Simulation summary

At the HSE06 level, trigonal Sc-Ag-Au-Al compound Sc2AgAuAl2 in P3, #143 (remark: doubtful) shows an energy of mixing ΔE_mix (reference states: ScAuAl and ScAgAl, both in space group P-62c) of -3.953 meV per atom. At the rMS-RPBEl level, trigonal Sc-Ag-Au-Al compound Sc6Ag5AuAl6 in P3, #143 (remark: doubtful: it includes the strain energy of another functional's geometry) shows an energy of mixing ΔE_mix (reference states: ScAuAl and ScAgAl, both in space group P-62c) of -1.154 meV per atom.